Task: estimate the r2SCAN result for an O atom (bonded to 1 In and 2 Ga at 1.84 to 2.19 Å) in a-InGaZnO4 obtained at a quenching rate of 3 K ps⁻¹ (quenched sample no. 2, free of defects) (remark: such values missed their lab check; a learned potential made the glass).
Answer: ¹⁷O quadrupolar coupling constant C_Q 5.36 MHz and quadrupolar asymmetry 0.70